First-principles data

Within rSCAN, tetragonal InGaAs2 in P4/mmm, tetragonal (remark: doubtful: it includes the strain energy of another functional's geometry) is found to have an energy of mixing from InAs and GaAs in the Fm-3m structure of 41.18 meV/atom.